Calculated properties

Compound  System  Functional  Remark  Result
interstitial H in amorphous In-Ga-Zn oxide (In:Ga:Zn = 3:2:1)  174-atom sample no. 8  DD-PBE0 + transition-state theory with r2SCAN prefactors  a learned potential made the glass; the activation energy is too high, to judge by measurements  Arrhenius Ea of defect diffusivity D, charge +1, 100–400 °C 1.01 eV; log10 D0 (cm²/s), q = +1, 100–400 °C -2.0
gas-phase dissociative ionization e⁻ + TeCl(NEtMe) → Te(NEtMe)⁺ + Cl + 2 e⁻  -  ωB97M-V//ωB97X-D3(BJ)  not checked against measurements; a ground state's spin is unsure; spin-contaminated  0 K thermochemical limit for the reaction 10.15 eV
lanthanum-doped wurtzite Ga0.75Sc0.25N (2.08% of cation sites)  zero external stress, random alloy modelled by one Ga35Sc12LaN48 SQS  LDA  not checked against measurements  piezoelectrically stiffened longitudinal sound velocity along the c axis 7.14 km s⁻¹
amorphous indium-zinc oxide (1:1 In:Zn)  O atom (bonded to 3 In; 3.63 Å from the defect) at an O vacancy holding one H (charge +1; as H on metal; the missing O was bonded to 4 In; nearest metals In at 2.1 Å, In at 2.1 Å, In at 2.4 Å, In at 2.5 Å and In at 3.6 Å)  r²SCAN  not checked against measurements; a learned potential made the glass; without the cell's charged background, about 0.2 eV higher per unit of positive charge; with the core hole its sign may differ  ΔEB(O 1s, initial state) with respect to the pristine-film O average -0.34 eV; ΔEB(O 1s, initial state) with respect to the same site in the defect-free cell 0.09 eV